Simulation summary

Crystal; Space group; System; Theory; Remark; Result
Fe7Co; R-3m; -; PBEsol+SOC; -; "density of electronic states g(E) within roughly 0.2 eV on either side of the Fermi level 0.880 states/eV per atom; largest local spin magnetic moment μ_spin 2.401 μ_B; largest magnitude of the atomic orbital moment μ_L 0.073 μ_B"
AgPt6Sc; P4/mmm; +0.8% (001) biaxial strain; DFT-LDA; -; "density of electronic states g(E) within roughly 0.2 eV on either side of the Fermi level 0.974 states/eV per atom; E_strained − E_unstrained 1.845 meV atom⁻¹; average in-plane normal stress (+ tensile, − compressive) 2.356 GPa"
TiNb2Mo; Immm; -; r2SCAN+rVV10; -; "density of electronic states g(E) within roughly 0.2 eV on either side of the Fermi level 1.129 states/eV per atom; average Fermi velocity 3.944 10⁵ m/s"
Sc2Se; P-3m1; -; r2SCAN+rVV10; -; density of electronic states g(E) within roughly 0.2 eV on either side of the Fermi level 0.936 states/eV per atom
Ni2CuIn2; P-3m1; +1.5% biaxial strain in the (0001) plane; MGGAC; -; density of electronic states g(E) within roughly 0.2 eV on either side of the Fermi level 0.554 states/eV per atom
Ru2CuAg3; Amm2; -0.75% (001) biaxial strain; r2SCAN meta-GGA; -; "density of electronic states g(E) within roughly 0.2 eV on either side of the Fermi level 0.669 states/eV per atom; DOS spin polarization near E_F -49.62 %; largest local spin magnetic moment μ_spin 1.861 μ_B; E_strained − E_unstrained 1.353 meV atom⁻¹; average in-plane normal stress (+ tensile, − compressive) -1.777 GPa"
VRb2Br5; I4mm; uniaxial [001] strain of -1.6%; WC; doubtful: the average over energy may be far from the value at the Fermi level itself, and can even change the other way; density of electronic states g(E) within roughly 0.2 eV on either side of the Fermi level 0.811 states/eV per atom
Li4Zn3; I4/mmm; -; r2SCAN meta-GGA; -; density of electronic states g(E) within roughly 0.2 eV on either side of the Fermi level 0.320 states/eV per atom
V5CoSi2; P-4m2; +2.4% uniaxial strain along [110]; GGA-PBEsol; -; "density of electronic states g(E) within roughly 0.2 eV on either side of the Fermi level 0.771 states/eV per atom; E_strained − E_unstrained 6.548 meV atom⁻¹; uniaxial normal stress (compression negative) 7.276 GPa"
Ga4Ti3; Immm; uniaxial [100] strain of +1%; r2SCAN meta-GGA; -; "density of electronic states g(E) within roughly 0.2 eV on either side of the Fermi level 0.493 states/eV per atom; E_strained − E_unstrained 0.382 meV atom⁻¹; uniaxial normal stress (compression negative) 1.198 GPa"
PdV2Si2; P4/mbm; -1.5% (001) biaxial strain; r2SCAN meta-GGA; -; "density of electronic states g(E) within roughly 0.2 eV on either side of the Fermi level 0.833 states/eV per atom; E_strained − E_unstrained 5.558 meV atom⁻¹; average in-plane normal stress (+ tensile, − compressive) -4.461 GPa"
MoSnPtS6; P3m1; -; r2SCAN meta-GGA; -; density of electronic states g(E) within roughly 0.2 eV on either side of the Fermi level 0.172 states/eV per atom
TaSc2C2; C2/c; -; GGA-PBEsol; -; "density of electronic states g(E) within roughly 0.2 eV on either side of the Fermi level 0.421 states/eV per atom; G_VRH 112.6 GPa; VRH Young's modulus 270.3 GPa; Poisson's ratio (Voigt–Reuss–Hill average) 0.201; v_L (polycrystal) 6.600 km s⁻¹; shear sound speed (polycrystalline) 4.039 km s⁻¹"
RuHf2Ge2; P4/mbm; -; DFT-LDA; -; density of electronic states g(E) within roughly 0.2 eV on either side of the Fermi level 0.305 states/eV per atom
B19 VPt; Pmma; at 10 GPa; WC; -; "density of electronic states g(E) within roughly 0.2 eV on either side of the Fermi level 0.938 states/eV per atom; average Fermi velocity 3.273 10⁵ m/s"
SrRuAl2; Cmcm; on the lattice of SrNiAl2; HSE06 hybrid DFT; -; density of electronic states g(E) within roughly 0.2 eV on either side of the Fermi level 0.546 states/eV per atom
Co5Cr; P-62m; -; r2SCAN meta-GGA; doubtful; "density of electronic states g(E) within roughly 0.2 eV on either side of the Fermi level 0.829 states/eV per atom; DOS spin polarization near E_F -50.11 %; largest local spin magnetic moment μ_spin 3.161 μ_B"
Pt2In3; P-3m1; -3% uniaxial strain along [11-20]; r2SCAN meta-GGA; -; "density of electronic states g(E) within roughly 0.2 eV on either side of the Fermi level 0.222 states/eV per atom; uniaxial normal stress (compression negative) -2.891 GPa"
MnPtPdNi; P2/m; -; GGA-PBEsol; -; "density of electronic states g(E) within roughly 0.2 eV on either side of the Fermi level 0.772 states/eV per atom; average Fermi velocity 3.841 10⁵ m/s; DOS spin polarization near E_F -13.91 %; largest local spin magnetic moment μ_spin 3.727 μ_B"
MoNb2HfC4; C2/m; uniaxial ε_[001] = +1.5%, ε_⊥ = 0; MS-PBEl; -; "density of electronic states g(E) within roughly 0.2 eV on either side of the Fermi level 0.405 states/eV per atom; E_strained − E_unstrained 3.498 meV atom⁻¹; uniaxial normal stress (compression negative) 6.742 GPa"
Ti4CuAl; P4/mmm; -; r2SCAN meta-GGA; -; density of electronic states g(E) within roughly 0.2 eV on either side of the Fermi level 0.813 states/eV per atom
NbPt3; Pm-3m; -; optB88-vdW; -; "density of electronic states g(E) within roughly 0.2 eV on either side of the Fermi level 1.396 states/eV per atom; average Fermi velocity 2.449 10⁵ m/s; G_VRH 78.24 GPa; VRH Young's modulus 212.7 GPa; C11 342.4 GPa; C12 206.2 GPa"
TiHfGe; P4/nmm; constrained to the HfTiSi lattice; SCAN+rVV10; -; density of electronic states g(E) within roughly 0.2 eV on either side of the Fermi level 0.737 states/eV per atom
Cu3AsS4; P-43m; -0.8% biaxial strain in the (001) plane; DFT-LDA; -; density of electronic states g(E) within roughly 0.2 eV on either side of the Fermi level 0.312 states/eV per atom
Zr2Cu3AgGe4; C222; on the lattice of Zr2Cu3AgSi4; r2SCAN meta-GGA; -; density of electronic states g(E) within roughly 0.2 eV on either side of the Fermi level 0.258 states/eV per atom
SnNiAu; P-62m; -0.8% (11-20) biaxial strain; MS-PBEl; -; density of electronic states g(E) within roughly 0.2 eV on either side of the Fermi level 0.536 states/eV per atom
Ga3AsTe3; R3m; under 6 GPa; optB88-vdW; -; density of electronic states g(E) within roughly 0.2 eV on either side of the Fermi level 0.427 states/eV per atom
Ni4Rh; I4/mmm; -1% (001) biaxial strain; r2SCAN meta-GGA; -; "density of electronic states g(E) within roughly 0.2 eV on either side of the Fermi level 1.103 states/eV per atom; DOS spin polarization near E_F -69.20 %; largest local spin magnetic moment μ_spin 0.876 μ_B; element-resolved orbital moment for the most magnetic element 0.057 μ_B; E_strained − E_unstrained 2.055 meV atom⁻¹; average in-plane normal stress (+ tensile, − compressive) -3.148 GPa"
AlAu6La2; P-3m1; -; HSE06 hybrid DFT; doubtful; density of electronic states g(E) within roughly 0.2 eV on either side of the Fermi level 0.349 states/eV per atom
ScCuAlSn; Pmmm; -; OFR2; -; "density of electronic states g(E) within roughly 0.2 eV on either side of the Fermi level 0.316 states/eV per atom; average Fermi velocity 7.442 10⁵ m/s"
CrRu5Si4; P4/mmm; -; mBEEF; not the ground state; "density of electronic states g(E) within roughly 0.2 eV on either side of the Fermi level 0.243 states/eV per atom; largest local spin magnetic moment μ_spin 2.787 μ_B"
SnTaS2Te2; P3m1; -; r2SCAN+D3(BJ); -; density of electronic states g(E) within roughly 0.2 eV on either side of the Fermi level 0.589 states/eV per atom